## amorphous Ga-Zn oxide (Ga:Zn = 2:1), O atom (bonded to 2 Ga and 1 Zn; 3.85 Å from the defect) at interstitial H (charge +1; as a hydroxyl; nearest metals Ga at 2.3 Å, Zn at 2.4 Å, Ga at 2.5 Å, Ga at 2.5 Å and Zn at 2.6 Å)
DFT-r2SCAN results
remark: not checked against measurements; a learned potential made the glass; without the cell's charged background, about 0.2 eV higher per unit of positive charge; with the core hole its sign may differ
O 1s BE shift (initial state only) vs. mean O BE of the defect-free film: 0.01 eV
initial-state O 1s core-level binding energy shift relative to the same atom in the defect-free structure: 0.17 eV

## Al_Si defect near the polar-face SiO$_2$/4H-SiC interface, depth 5.9 Å in the 4H-SiC, SiO$_2$ on Si-face (0001), interface 1
DFT-r2SCAN results
remark: one site in one model; shallow levels aren't counted
q(E$_F$ = E$_{VBM}$), 4H-SiC: 0.00 e
stable charge state at the CBM of 4H-SiC: -1 e

## 4H-SiC(0001) with a monolayer of H (one on each outermost Si atom), etch step (*C)3Si• + Cl2(g) → (*C)3SiCl + Cl(g) (the dangling bond taking Cl from Cl2), 0.98 nm² slab model
RPBE//r2SCAN+rVV10 results
remark: not checked against measurements; on the hexagonally stacked one of this polytype's two terraces; without the halogen atom's spin-orbit coupling
energy of reaction for infinitely separated reactants and products: -1.67 eV
reaction energy ΔE$_r$ (free reactants to adsorbed products, desorption excluded): -1.78 eV

## diamond (Fd-3m) with As on 0.781% of the C sites (1.4×10²¹ cm⁻³), periodic array of neutral dopants, at the undoped r2SCAN lattice, no spin-orbit coupling
HSE06 on r2SCAN geometries results
remark: not checked against measurements
Fermi energy measured from the bottom of the conduction band: 0.253 eV

## O-site F dopant in low-density a-InGaZnO$_4$ (4.75 g/cc), E$_F$ = E$_{CBM}$, chemical potentials from ½F$_2$ and ½O$_2$, O site with bonds of 1.88 Å to Ga, 2.10 and 2.22 Å to In and 2.47 Å to Zn before substitution
DD-PBE0 results
remark: a learned potential made the glass; not checked against measurements; one site in one model; may include the glass's own relaxation; includes a lasting rearrangement of the glass
charged-state formation energy (q = -1): -1.09 eV

## amorphous InGaZnO_x (In/Ga/Zn molar ratio 1/3/2), Ga atom (bonded to 4 O at 1.90 to 1.99 Å), no defects, quench #6
r2SCAN with semicore states results
remark: such values missed their lab check; a learned potential made the glass
C_Q(⁷¹Ga): 24.4 MHz

## aqueous-phase scission of the gallium–nitrogen bond in Ga(OH)F(H$_2$O)-NHGa(OH)$_2$(H$_2$O) (a molecular model for GaN) by the HF$_2$⁻ ion, 3 additional explicit waters, etchant concentration 1 mol/L, via initial coordination of the entering group to the metal
LC-ωPBE-D3(BJ)/SMD//B3LYP-D4 results
remark: this method missed its lab check; includes the metal's uptake of water; the metal may hold too few waters; forms with a further bridge, which can be much lower, were left out
free energy of the pre-reaction complex with respect to the isolated reactants at 25 °C: 9.0 kJ/mol
ΔG‡(TS1) vs. separated reactants (Ga–F formation, 25 °C): 19.8 kJ/mol
Gibbs free energy of the first intermediate (bond intact, new non-water ligand on the metal) relative to the separated reactants at 25 °C: -14.9 kJ/mol
G$_{rel}$(TS2) at 25 °C (Ga–F bond making, isolated reactants = 0): 9.0 kJ/mol
Gibbs energy of the 2nd intermediate with respect to the infinitely separated reactants at 25 °C (bond retained, new group other than water coordinated to the metal): -19.3 kJ/mol
Gibbs free energy of TS3 (Ga-N bond cleavage and H transfer) relative to the separated reactants at 25 °C: 47.4 kJ/mol

## pristine Mo(110), band of the skeletal bend at B bonded to two F and Mo (the lower in wavenumber of 2 such; one mode per cell) at the reacting site before the step F* + BF2* → BF3 (earlier: BF3 dissociates at its bond to F), A$_{cell}$ = 1.1 nm²
r2SCAN+rVV10 results
contrib. of named motion to band: 75 %

## MgO (magnesia), substitutional Co on the Mg site (Co$_{Mg}$), defect charge of +1
DFT-r2SCAN results
remark: the ground state's spin is unsure
O Bader charge (mean of 6 atoms, 2.0 Å from defect centre): -1.49 e
Mg Bader charge (mean of 9 atoms, 3.0 Å from defect centre): 1.67 e
Mg Bader charge (mean of 2 atoms, 4.2 Å from defect centre): 1.67 e

## H/AlN(0001), with the reaction site excluded from the H coverage, reaction OH* + H* → O* + H2(g) (elimination from an adsorbed fragment; the group's H leaves with the other site's H, and its O atom bonds to that site) at two neighbouring top atoms (Al-OH and Al-H), H-covered to 0.75 monolayer, 1.00 nm² periodic surface cell
rev-vdW-DF2//r2SCAN+rVV10 results
remark: not checked against measurements; the surface rearranged as it relaxed
ΔE‡ (from the start of the path): 0.70 eV
reverse barrier from the adsorbed products: 0.39 eV

## zinc blende boron monoarsenide, H-Si pair (H$_{i}$–Si$_{As}$), lowest formation energy configuration for each q
DFT-HSE06 results
remark: the pair may not be bound; not checked against measurements
relaxation volume ΔV$_{rel}$ of the -2 charge state, Fermi energy at the valence band edge: 4.7 Å3
relaxation volume of the defect with charge -2, electron chemical potential at the CBM: 6.8 Å3
lowest (most negative or least positive) strain derivative of the formation energy among defect orientations, (001) biaxial tension, charge state -2, Fermi level at the valence band maximum: -66 meV/%
max. slope of formation energy vs. (001) biaxial tensile strain across orientational variants of the defect, q = -2, E$_F$ = VBM: -65 meV/%
strain derivative of the defect formation energy for uniaxial stress along [110] (tensile strain positive), charge state -2, E$_F$ at the VBM, minimum over defect orientations: -57 meV/%
max ∂E$_{form}$/∂ε for [110] uniaxial stress, tension positive, maximum taken over orientations, charge state q = -2, ε$_F$ = VBM: -7 meV/%

## elementary step CCCH(O)O* + * → HCOO* + C2* on Ir(100)
harmonic transition-state theory on RPBE//rev-vdW-DF2 results
200 °C forward rate constant, log10(k/s⁻¹): 12.8
300 °C forward rate constant, log10(k/s⁻¹): 13.0
400 °C forward rate constant, log10(k/s⁻¹): 13.1
log10 of the reverse rate constant in s⁻¹ at 300 °C, per site at unit coverages: 1.9